Calculated properties

With r²SCAN, we obtain for monoclinic MgZn3Ga intermetallic (space group P21/m, No. 11) a ΔH_f of -0.03 eV atom⁻¹. With r²SCAN, we obtain for rhombohedral vanadium manganese cobalt silicide V2Mn3CoSi2 (space group R3m, No. 160) a ΔH_f of -0.43 eV atom⁻¹. Calculations on cubic perovskite BaNpO3 with r²SCAN yield a ΔH_f of -3.39 eV atom⁻¹. Calculations on orthorhombic GdSe2S (space group Cmcm, No. 63) with r²SCAN+rVV10 yield a ΔH_f of -1.47 eV atom⁻¹.